DFT results

Calculations on Y substituting for La (3-fold site) in La5Pt2Sn (space group Fmmm) (1 in 20) with hybrid DFT (HSE06) yield an electronic density of states near the Fermi level (within about 0.4 eV) of 0.736 states/eV per atom.
Calculations on tetragonal InTi2Hf (space group P4/mmm, tetragonal) with DFT (r2SCAN) yield an electronic density of states near the Fermi level (within about 0.4 eV) of 1.107 states/eV per atom.
Calculations on monoclinic Al2CuY (space group C2/m, monoclinic) with r²SCAN+SOC yield an electronic density of states near the Fermi level (within about 0.4 eV) of 0.487 states/eV per atom.
With DFT (r2SCAN), we obtain for a neutral Mo-on-Si antisite in MoRu2Si (space group P4/mmm) (32-atom cell) an electronic density of states near the Fermi level (within about 0.4 eV) of 0.540 states/eV per atom.
With DFT-PBEsol, we obtain for Ga_Mn in tetragonal MnN (space group I4/mmm, tetragonal) (1/16 substitution) an electronic density of states near the Fermi level (within about 0.4 eV) of 0.515 states/eV per atom, a spin polarisation near the Fermi level of -3.77 %, a net spin magnetisation per cell of 3.267 μ_B and a maximum local spin moment of 2.828 μ_B.
Calculations on Pb substituting for Ru (site 2 of 3) in BiRu3O6 (space group R3) (1 in 9) with DFT-PBEsol yield an electronic density of states near the Fermi level (within about 0.4 eV) of 0.610 states/eV per atom.
With hybrid DFT (HSE06), we obtain for Pb substituting for Fe in L12 Fe3Pt (space group Pm-3m) (1 in 24) an electronic density of states near the Fermi level (within about 0.4 eV) of 0.372 states/eV per atom, a spin polarisation near the Fermi level of -48.36 %, a net spin magnetisation per cell of 73.66 μ_B and a maximum local spin moment of 3.451 μ_B.
Calculations on Mo_W (next to 8 Nb) in orthorhombic W4Nb3Ta (space group Pmmm, orthorhombic) (x_Mo = 6.25%) with rMS-RPBEl yield an electronic density of states near the Fermi level (within about 0.4 eV) of 0.754 states/eV per atom.
With DFT-PBEsol, we obtain for Cu substituting for Co (next to 4 Al and 4 Ga) in Co4Ga3Al (space group P4/mmm) (1 in 16) an electronic density of states near the Fermi level (within about 0.4 eV) of 0.588 states/eV per atom, a spin polarisation near the Fermi level of 4.76 % and a maximum local spin moment of 0.264 μ_B.
With DFT (r2SCAN), we obtain for Sc_Ta in monoclinic MoW4Ta (space group P21/m, monoclinic) (1/4 substitution) an electronic density of states near the Fermi level (within about 0.4 eV) of 0.435 states/eV per atom.
Calculations on orthorhombic MnMo5Nb6 (space group Immm, orthorhombic) with HISS yield an electronic density of states near the Fermi level (within about 0.4 eV) of 0.568 states/eV per atom.
With DFT-PBEsol, we obtain for monoclinic Sc8C2N2SeS3 (space group C2/m, monoclinic) an electronic density of states near the Fermi level (within about 0.4 eV) of 0.252 states/eV per atom and a mixing energy relative to Sc4CNSe2 and Sc4CNS2 in the P2/m structure of 7.649 meV atom⁻¹.
With DFT (LDA), we obtain for tetragonal Ni8Mo (space group I4/mmm, tetragonal) an electronic density of states near the Fermi level (within about 0.4 eV) of 1.272 states/eV per atom.
With hybrid DFT (HSE06), we obtain for rhombohedral SnVO2 (space group R-3m, rhombohedral) an electronic density of states near the Fermi level (within about 0.4 eV) of 0.096 states/eV per atom, a spin polarisation near the Fermi level of 10.03 % and a maximum local spin moment of 1.694 μ_B.
Calculations on cubic IrBaGe (space group P213, cubic) with DFT (LDA) yield an electronic density of states near the Fermi level (within about 0.4 eV) of 0.631 states/eV per atom.
Calculations on rhombohedral NbTaTi2C4 (space group R-3m, rhombohedral) with LAK yield an electronic density of states near the Fermi level (within about 0.4 eV) of 0.279 states/eV per atom.
With DFT-PBEsol, we obtain for trigonal In3Cu2 (space group P-3m1, trigonal) an electronic density of states near the Fermi level (within about 0.4 eV) of 0.347 states/eV per atom.
With hybrid DFT (HSE06), we obtain for Pt_Rh (next to 8 Hf and 6 Rh) in tetragonal Rh3MnHf4 (space group P4/mmm, tetragonal) (1/12 substitution) an electronic density of states near the Fermi level (within about 0.4 eV) of 0.523 states/eV per atom.
Calculations on neutral V_Ge in trigonal Ag4Sc3Ge2 (space group P31m, trigonal) (cell size N_atoms = 27) with r²SCAN+rVV10 yield an electronic density of states near the Fermi level (within about 0.4 eV) of 0.498 states/eV per atom.
Calculations on Y_Pd in L12 Pd3Fe (1/24 substitution) with hybrid DFT (HSE06) (remark: doubtful: the cells may be in different spin or electronic states, so their differences needn't come from the stated change) yield an electronic density of states near the Fermi level (within about 0.4 eV) of 0.398 states/eV per atom, a spin polarisation near the Fermi level of -27.87 % and a net spin magnetisation per cell of 33.05 μ_B.
Calculations on Nb_Ta (site 2 of 2) in trigonal MoWTa2Se8 (space group P3m1, trigonal) (1/6 substitution) with HSE06+D3(BJ) yield an electronic density of states near the Fermi level (within about 0.4 eV) of 0.309 states/eV per atom.
With optB88-vdW, we obtain for TaSe2 (space group P-6m2) an electronic density of states near the Fermi level (within about 0.4 eV) of 0.675 states/eV per atom.
Calculations on Te_P in orthorhombic AuSrP (space group Pmmm, orthorhombic) (x_Te = 12.5%) with DFT (LDA) yield an electronic density of states near the Fermi level (within about 0.4 eV) of 0.252 states/eV per atom.
Calculations on β-SnLi (space group I41/amd, tetragonal) with optB88-vdW yield an electronic density of states near the Fermi level (within about 0.4 eV) of 0.302 states/eV per atom.
With r²SCAN+SOC, we obtain for Bi_Nb in A15 AlNb3 (space group Pm-3n, cubic) (1/24 substitution) an electronic density of states near the Fermi level (within about 0.4 eV) of 0.944 states/eV per atom.
With DFT (LDA), we obtain for neutral Ir_Zn (14-fold site) in tetragonal Zn3Ir4Si (space group I4/mmm, tetragonal) (cell size N_atoms = 32) an electronic density of states near the Fermi level (within about 0.4 eV) of 0.361 states/eV per atom.
Calculations on In_Au in hexagonal Au2Nb (space group P6/mmm, hexagonal) (1/18 substitution) with AM05 yield an electronic density of states near the Fermi level (within about 0.4 eV) of 0.578 states/eV per atom.
Calculations on neutral V_Ti in tetragonal NbTi2CN2 (space group I4/mmm, tetragonal) (cell size N_atoms = 30) with hybrid DFT (HSE06) yield an electronic density of states near the Fermi level (within about 0.4 eV) of 0.222 states/eV per atom.
With r²SCAN+SOC, we obtain for orthorhombic Sn2Ir2Ba (space group Cmme, orthorhombic) an electronic density of states near the Fermi level (within about 0.4 eV) of 0.552 states/eV per atom.
With optPBE-vdW, we obtain for YLuInSc3Pd6 (space group Imm2) an electronic density of states near the Fermi level (within about 0.4 eV) of 0.618 states/eV per atom and a mixing energy relative to YLu2Sc3Pd6 and YIn2Sc3Pd6 in the Immm structure of 6.414 meV atom⁻¹.
With DFT-PBEsol, we obtain for monoclinic Pd2IrCo3Y8 (space group Pm, monoclinic) an electronic density of states near the Fermi level (within about 0.4 eV) of 0.602 states/eV per atom and a mixing energy relative to Y4Ir2Pd and Y4Co2Pd in the R-3m structure of 2.157 meV atom⁻¹.
Calculations on neutral V_Ga (site 1 of 2) in orthorhombic Ga3Ba2Si (space group Fmmm, orthorhombic) (cell size N_atoms = 24) with DFT-PBEsol yield an electronic density of states near the Fermi level (within about 0.4 eV) of 0.595 states/eV per atom.